crystal; space group; case; method; result
triclinic Cs2CaSnO4; P1, #1; -; DFT-PBEsol; energy relative to the P2/m ordering -0.951 meV atom⁻¹
hexagonal barium ruthenium trioxide; P6_3mc, #186; under biaxial strain of -3% in the (10-10) plane; SOGGA; density of states within about 0.2 eV of the Fermi energy 0.755 states/eV per atom